Calculated properties

Task: estimate the r2SCAN meta-GGA result for Al-site Na at an a-type TED in aluminum nitride in P6₃mc (Burgers vector 1/3⟨11-20⟩, line along [0001], glide plane (1-100), core structure: 4 ring, one defect per 10.0 Å of line).
Answer: d_min(Na–X) in bulk, X = any neighboring atom, charge state -2 2.18 angstrom and q_Löwdin(Na), bulk, defect charge -2 0.81 e